{"compound": "HfO2(-111) (monoclinic, hydroxylated, 2.3 terminal OH + 2.3 bridging OH + 2.3 H2O per nm²)", "system": "reacted Zr(NMe2)4 (turned into C8H26N4Zr (with H2 from the slab, on O)), adsorbed at a surface density of 0.76 × 10¹⁴ per cm²", "method": "r2SCAN on r2SCAN+rVV10 geometries", "remark": "other products may be lower", "adsorbate-induced vacuum level shift relative to the adsorbate-free surface [eV]": -1.35}
{"compound": "hydroxyl-terminated bixbyite Y2O3(111) with 3.1 bridging OH groups per square nanometer", "system": "reacted MoO2Cl2 (split into ClMoO2 (on O and Y) and Cl (on Y)), adsorbed at a surface density of 0.52 × 10¹⁴ per cm²", "method": "r2SCAN on r2SCAN+rVV10 geometries", "remark": "other products may be lower", "adsorbate-induced vacuum level shift relative to the adsorbate-free surface [eV]": 1.01}
{"compound": "a-InGaZnO4 (6.9 OH/nm²)", "system": "intact adsorbed SiH2(NEt2)2, adsorbed at a surface density of 0.43 × 10¹⁴ per cm²", "method": "r2SCAN on r2SCAN+rVV10 geometries", "remark": "one small patch, and a learned potential made the glass; the surface is metastable, as it has a lower form; at best metastable, as a reacted form is lower; a bond of the surface opens", "adsorbate-induced vacuum level shift relative to the adsorbate-free surface [eV]": -0.08}
{"compound": "β-Si3N4 (10-10) surface without adsorbates", "system": "intact adsorbed GaMe3, adsorbed at a surface density of 0.76 × 10¹⁴ per cm²", "method": "r2SCAN on r2SCAN+rVV10 geometries", "remark": "partly dissociated, with a bond stretched by over 18%; at best metastable, as a reacted form is lower", "adsorbate-induced vacuum level shift relative to the adsorbate-free surface [eV]": -2.33}
{"compound": "β-Ga2O3 (010) surface without adsorbates", "system": "adsorbed product of the step H2O → OH* + H* (H2O dissociates at a bond to H), adsorbed at a surface density of 0.73 × 10¹⁴ per cm²", "method": "r2SCAN on r2SCAN+rVV10 geometries", "remark": "the surface is metastable, as it has a lower form; the product may have lower forms", "adsorbate-induced vacuum level shift relative to the adsorbate-free surface [eV]": -0.40}
{"compound": "Si(100)(2×1) with 0.5 ML NH2 and 0.5 ML H paired on each dimer, with NH2 confined to one side of the row", "system": "intact adsorbed AlEt3, adsorbed at a surface density of 0.85 × 10¹⁴ per cm²", "method": "r2SCAN on r2SCAN+rVV10 geometries", "adsorbate-induced vacuum level shift relative to the adsorbate-free surface [eV]": 0.70}
{"compound": "bare monoclinic-phase ZrO2 (-111) substrate", "system": "adsorbed product of the step TiCl3* → TiCl2* + Cl* (earlier: TiCl4 dissociates at its bond to Cl), adsorbed at a surface density of 0.75 × 10¹⁴ per cm²", "method": "r2SCAN on r2SCAN+rVV10 geometries", "remark": "the product may have lower forms", "adsorbate-induced vacuum level shift relative to the adsorbate-free surface [eV]": 0.75}
{"compound": "hydroxylated anatase TiO2 (001) facet with 4.7 singly coordinated OH groups per nm²", "system": "reacted Ta(NMe2)5 (turned into C10H31N5Ta (with H from the slab, on O)), adsorbed at a surface density of 0.78 × 10¹⁴ per cm²", "method": "r2SCAN on r2SCAN+rVV10 geometries", "remark": "the real surface's full reconstruction is left out; other products may be lower", "adsorbate-induced vacuum level shift relative to the adsorbate-free surface [eV]": -0.87}
{"compound": "bare a-Al2O3", "system": "intact adsorbed AlMe3, adsorbed at a surface density of 0.90 × 10¹⁴ per cm²", "method": "r2SCAN on r2SCAN+rVV10 geometries", "remark": "one small patch, and a learned potential made the glass; at best metastable, as a reacted form is lower", "adsorbate-induced vacuum level shift relative to the adsorbate-free surface [eV]": -0.33}
{"compound": "hydrogen-passivated Ge(100)-2×1 surface with a single H on every dimer atom", "system": "adsorbed product of the step Ge-H* + ZrCp(NMe2)3 → Ge-Zr(C5H5)(NMe2)2* + HNMe2, adsorbed at a surface density of 0.78 × 10¹⁴ per cm²", "method": "r2SCAN on r2SCAN+rVV10 geometries", "remark": "the product may have lower forms", "adsorbate-induced vacuum level shift relative to the adsorbate-free surface [eV]": -0.86}
{"compound": "a-Ta2O5 (4.7 OH/nm²)", "system": "intact adsorbed aniline, adsorbed at a surface density of 0.79 × 10¹⁴ per cm²", "method": "r2SCAN on r2SCAN+rVV10 geometries", "remark": "one small patch, and a learned potential made the glass; the surface is metastable, as it has a lower form", "adsorbate-induced vacuum level shift relative to the adsorbate-free surface [eV]": -0.12}
{"compound": "bare wurtzite ZnO(10-10)", "system": "intact adsorbed HCOOH, coverage 0.75 per nm²", "method": "r2SCAN on r2SCAN+rVV10 geometries", "remark": "at best metastable, as a reacted form is lower", "adsorbate-induced vacuum level shift relative to the adsorbate-free surface [eV]": 0.13}
{"compound": "α-cristobalite SiO2(101) with 4.9 Si-H per nm²", "system": "reacted acetylacetone (enol) (turned into C5H9O2 (with H from the slab, on Si)), coverage 0.61 per nm²", "method": "r2SCAN on r2SCAN+rVV10 geometries", "remark": "other products may be lower", "adsorbate-induced vacuum level shift relative to the adsorbate-free surface [eV]": -0.11}